InSe2Ta in P-6m2 by r²SCAN → net magnetization 0.00 μB/atom